First-principles data

ErIrGa (Pnma), (100) slab, terminated by Er over Ga
functional: r²SCAN
E$_{surf}$: 1.5 J/m^2

NbTeS4 (P-1)
functional: r2SCAN+rVV10
theoretical bandgap in the monolayer limit: 0.57 eV
theoretical minimum direct band gap of the monolayer: 0.63 eV
theoretical monolayer band gap with spin-orbit coupling: 0.58 eV